DFT (r2SCAN) predicts that orthorhombic ReTiMo2Te8 (#25) ([100], [010] shear strain component = +3.38%) has a density of states within about 0.4 eV of the Fermi level of 0.519 states/eV per atom.

RPBE+D3 gives rock-salt GaP (Fm-3m) a formation energy of -0.06 eV per atom. In the lab, GaP (cubic, F-43m) shows a formation enthalpy of -102 kJ/mol.

DFT (PBEsol) gives orthorhombic GaInPSb (#25) (biaxial ε∥ = +1%, (001) plane) a calculated band gap of 0.00 eV.

DFT (PBE) predicts that monoclinic NiCuIn2 (#10) (lattice parameters set to NiAuIn2 values) has a calculated band gap of 0.00 eV.

DFT (PBEsol) predicts that monoclinic SiWO5 (#6) has a mean distance from the Si site to its 5 nearest neighbours of 1.738 Å.

DFT (PBEsol) predicts that a nanosheet of Hf2ZrS6 (biaxial strain ε∥ = +1%) has a mean distance to the nearest neighbour of 2.535 Å, a height between the outermost atoms of 2.864 Å, a shortest distance from Zr to its first shell of neighbours of 2.554 Å and a longest distance from Zr to its first shell of neighbours of 2.560 Å.

HSE06@PBE predicts that GaAl2As3 (P3m1) has a calculated smallest direct gap of 1.891 eV.

DFT (PBE) gives orthorhombic CaPbZr2O6 (#38) (at 16 GPa) a calculated smallest direct gap of 3.070 eV.

rVV10 predicts that hexagonal AlBN2 (#187) (at 6 GPa) has a hole mass (harmonic mean over directions) of 1.730 m_e.

DFT (PBEsol) predicts that hexagonal ZrWC2 (#187) (-1.2% [1-100] uniaxial strain) has a density of states within about 0.2 eV of the Fermi level of 0.641 states/eV per atom, a mean Fermi velocity of 3.143 10⁵ m/s, an energy relative to the unstrained cell of 2.243 meV/atom and a uniaxial stress, positive in tension of -5.034 GPa.

BLYP predicts that trigonal MgCdS2 (#156) (+4.5% [11-20] uniaxial strain) has a volume of 26.3 Å³ per atom.

DFT (LDA) predicts that cubic MnCrGa2 (#225) has a lattice constant a of 5.837 Å, a density of 8.227 g/cm³, a mean distance to the nearest neighbour of 2.528 Å, a shortest distance from Cr to its first shell of neighbours of 2.528 Å and a longest distance from Cr to its first shell of neighbours of 2.528 Å.

PBE+D3(BJ) predicts that a nanosheet of CdI2 has an electron affinity of 3.69 eV.

DFT (PBEsol) gives B20 RuGe (P213) (+1.5% biaxial strain in the (001) plane, other dimensions held) an energy relative to the unstrained cell of 7.999 meV/atom and a mean in-plane stress, positive in tension of 5.877 GPa.

WC gives monoclinic TaW7 (#10) a density of states within about 0.2 eV of the Fermi level of 0.406 states/eV per atom.

DFT (PBEsol) predicts that Au4PO4I (C2/m) has a volume of 16.8 Å³ per atom.

DFT (PBEsol) gives ε-FeSi (P213) a formation energy of -0.61 eV per atom. In the lab, FeSi (P213) shows a formation enthalpy of -80.6 kJ/mol (298 K).

WC gives trigonal NbZr2O6 (#164) (biaxial ε∥ = +3.6%, (0001) plane) an energy relative to the unstrained cell of 22.57 meV/atom and a mean in-plane stress, positive in tension of 9.240 GPa.

LDA (VWN) predicts that NbTi3Si2Ge2 (Pmmm) has a density of states within about 0.2 eV of the Fermi level of 0.628 states/eV per atom.

DFT (LDA) predicts that HfZr2NbO8 (P-4m2) (remark: doubtful: the average over energy may be far from the value at the Fermi level itself, and can even change the other way) has a density of states within about 0.4 eV of the Fermi level of 0.257 states/eV per atom.

DFT (PBEsol) gives Na2Zn2CSe (P4mm) (+3% uniaxial strain along [110]) an energy relative to the unstrained cell of 3.790 meV/atom and a uniaxial stress, positive in tension of 2.330 GPa.

DFT (PBEsol) predicts that cubic KCdF3 (#221) (at 3 GPa) has a mean electron effective mass of 0.45 electron masses.

PET-OMat-S (machine-learned potential) predicts that wurtzite InAs (#186) has a lowest optical phonon at the zone centre (negative if imaginary) of 40.37 cm⁻¹.

PET-OMAD-S+D3(BJ) (machine-learned potential) gives Cs2LiInCl6 (R-3m) (+1.6% biaxial strain in the (0001) plane) an energy relative to the unstrained cell of 1.909 meV/atom and a mean in-plane stress, positive in tension of 0.712 GPa.